Computed values

rhombohedral Ba₂La₂CoTe₂O₁₂ (R3̄) | r²SCAN+U | root-mean-square displacement of Ba along one axis at 298 K 0.089 Å | root-mean-square displacement of La along one axis at 298 K 0.073 Å | root-mean-square displacement of Co along one axis at 298 K 0.071 Å | root-mean-square displacement of Te along one axis at 298 K 0.059 Å | root-mean-square displacement of O along one axis at 298 K 0.092 Å
orthorhombic Cs₂AgNbS₄ (Fddd), mobile electrons | r²SCAN + SOC | Seebeck coefficient α for a doping density of 1e+18/cm³ at 900 K -799 μV/K | Seebeck coefficient α for a doping density of 1e+19/cm³ at 900 K -600 μV/K | Seebeck coefficient α for a doping density of 1e+20/cm³ at 900 K -402 μV/K | Seebeck coefficient α for a doping density of 1e+21/cm³ at 900 K -206 μV/K
monoclinic ordered CuInTe₀.₅S₁.₅ (C2) | r²SCAN | average on-site force constant of Cu 55 N/m | average on-site force constant of In 137 N/m | average on-site force constant of Te 133 N/m | average on-site force constant of S 131 N/m
MnGeO4 (Cmmm) | r²SCAN+U | energy above the convex hull 0.0 meV per atom | crystallographic density Dx 5.70 g cm⁻³